{"compound": "Zn8PdSc15O32", "space_group": "C2/m, monoclinic", "method": "DFT-r2SCAN", "ΔHf [eV per atom]": -3.0}
{"compound": "InSeS", "space_group": "P21/c, monoclinic", "method": "r²SCAN+rVV10", "ΔHf [eV per atom]": -0.5}
{"compound": "YPd2Si2", "space_group": "I4/mmm, tetragonal", "method": "r²SCAN+rVV10", "ΔHf [eV per atom]": -1.0}
{"compound": "KCuPdSe5", "space_group": "P21/m, monoclinic", "method": "DFT-r2SCAN", "ΔHf [eV per atom]": -0.5}
{"compound": "LaCuOSe", "space_group": "P4/nmm", "method": "DFT-HSE06", "ΔHf [eV per atom]": -2.2}
{"compound": "Nd4Rh7Bi6", "space_group": "Im-3m", "method": "DFT-r2SCAN", "ΔHf [eV per atom]": -0.6}
{"compound": "Ga35AlSe36", "space_group": "P3m1, trigonal", "method": "HSE06+D3", "ΔHf [eV per atom]": -0.7}
{"compound": "Ti3SnO", "space_group": "Pm-3m, cubic", "method": "DFT-r2SCAN", "ΔHf [eV per atom]": -1.3}
{"compound": "SrCaZn", "space_group": "Pnma, orthorhombic", "method": "DFT-r2SCAN", "ΔHf [eV per atom]": -0.1}
{"compound": "CdZn2S3", "space_group": "Cc, monoclinic", "method": "r²SCAN+rVV10", "ΔHf [eV per atom]": -0.9}
{"compound": "Zr6CN", "space_group": "P-31c, trigonal", "method": "DFT (LDA)", "ΔHf [eV per atom]": -0.8}
{"compound": "In(TeO3)F", "space_group": "P21/m, monoclinic", "method": "DFT-r2SCAN", "ΔHf [eV per atom]": -1.7}
{"compound": "Ca2Ag2Zn", "space_group": "Immm", "method": "DFT-r2SCAN", "ΔHf [eV per atom]": -0.3}
{"compound": "Nb3Cu2", "space_group": "I4/mmm, tetragonal", "method": "DFT-PBEsol", "ΔHf [eV per atom]": 0.0}
{"compound": "Zr10Al3Sb3", "space_group": "P-62m, hexagonal", "method": "DFT-PBEsol", "ΔHf [eV per atom]": -0.6}
{"compound": "In3BiSe", "space_group": "P21/m, monoclinic", "method": "r²SCAN+rVV10", "ΔHf [eV per atom]": -0.2}